compound & symmetry & case & functional & remark & result \\
\hline
Ta$_{2}$CuAl$_{5}$ & P4/mmm, No. 123 & neutral Va$_{\mathrm{Al}}$ (next to 6 Al, 2 Cu and 4 Ta), 32-atom host supercell, chemical potentials taken from the elemental phases & PET-MAD-S 1.6 (machine-learned potential) & - & defect formation energy 3.1 eV \\
KCdBiCl6 & P312 & (11-20) surface, 13.8 Å film & r2SCAN & - & ionization energy 7.5 eV \\
RbTlI$_{2}$ & R3m, No. 160 & (11-20) surface, 9.8 Å thick film & TASK & - & ionization energy 5.4 eV \\
CaBiO$_{2}$I & Cmcm, No. 63 & (1 1 0) surface, 15.7 Å thick film & r2SCAN & - & computed band gap 3.5 eV \\
Mg$_{2}$YAg & - & (110) slab, ~7 Å thick, outermost Mg replaced by In & optPBE-vdW & - & work function 3.9 eV \\
ZrPdSi & Pnma, No. 62 & Mn$_{\mathrm{Pd}}$, 1 of 8 replaced & r2SCAN & - & substitution energy 1.0 eV \\
Si$_{2}$SO$_{3}$ & C2, No. 5 & - & MACE-MPA-0 (machine-learned potential) & - & bulk modulus 35 GPa \\
LiRhGa2 & Fm-3m & Ir substituting for Rh, 1 in 8 & r²SCAN+rVV10 & - & substitution energy 0.2 eV \\
La$_{4}$Br$_{5}$Cl & C2/m, No. 12 & (0 1 0) surface, 4.0 Å thick film & PBEsol & - & surface energy 0.5 J/m2 \\
ScHf$_{3}$Te$_{8}$ & C2/m, No. 12 & - & rVV10 & - & mean spacing of the layers 6.891 Å \\
NiZnAs & F-43m, No. 216 & Al$_{\mathrm{Zn}}$, 1 of 8 replaced & r²SCAN+rVV10 & - & density of states within about 0.4 eV of the Fermi level 0.391 states/eV per atom \\
Ti4VIr3 & I4/mmm & (100) surface, 4.3 Å film & PBEsol & - & net moment 0.3 μB/atom \\
CuHg$_{2}$GaSe$_{4}$ & I-42m, No. 121 & Na$_{\mathrm{Hg}}$, 1 of 8 replaced & HSE06 & - & computed widest gap near the Fermi level 0.634 eV; computed gap between filled and empty levels 0.000 eV \\
Sc$_{10}$FeRu & P-1, No. 2 & - & LDA & doubtful: it includes the strain energy of another functional's geometry & energy of formation -0.1 eV/atom \\
CaMg8Cu4 & C2/m & neutral Cu vacancy, 26-atom cell & r2SCAN & - & density of states within about 0.4 eV of the Fermi level 0.426 states/eV per atom \\
Mg$_{4}$Pt$_{5}$Al & P4/mmm, No. 123 & (1 1 0) surface, 8.3 Å thick film & PBEsol & - & work function 4.3 eV \\
Ba$_{2}$HgAsBi & Cmc2$_{1}$, No. 36 & - & r2SCAN & - & energy of formation -1.0 eV/atom \\
Ti$_{2}$TaNb$_{3}$ & P-1, No. 2 & (0 1 0) surface, 10.7 Å thick film & vdW-DF-cx & - & density of states within about 0.2 eV of the Fermi level 1.446 states/eV per atom \\
Ir$_{2}$Si & Fm-3m, No. 225 & As$_{\mathrm{Si}}$, 1 of 8 replaced & SG4 & - & density of states within about 0.4 eV of the Fermi level 0.761 states/eV per atom \\
Hg2Mo2O7 & P2/c & Zn substituting for Hg, 1 in 8 & PET-OMAD-S (machine-learned potential) & - & substitution energy -0.7 eV \\
Cs$_{2}$NbCl$_{4}$I$_{2}$ & I4/mmm, No. 139 & neutral Va$_{\mathrm{I}}$, 36-atom host supercell, chemical potentials taken from the elemental phases & PET-MAD-S 1.6 (machine-learned potential) & - & defect formation energy 2.1 eV \\
HgGa$_{4}$Sb$_{4}$Te & R3m, No. 160 & - & optPBE-vdW & doubtful: it includes the strain energy of another functional's geometry & energy of formation -0.1 eV/atom \\
Mg$_{3}$Pd$_{4}$Al$_{2}$ & P-3m1, No. 164 & (0001) surface, 8.4 Å thick film & rev-vdW-DF2 & - & work function 3.3 eV \\
MnFe$_{2}$CoNi$_{8}$ & P4/mmm, No. 123 & neutral Va$_{\mathrm{Ni}}$ (site 1 of 3), 48-atom host supercell & r2SCAN & doubtful: the cells may be in different spin or electronic states, so their differences needn't come from the stated change & density of states within about 0.4 eV of the Fermi level 0.574 states/eV per atom; spin polarisation near the Fermi level -49.60 %; net spin moment of the cell 68.43 μB \\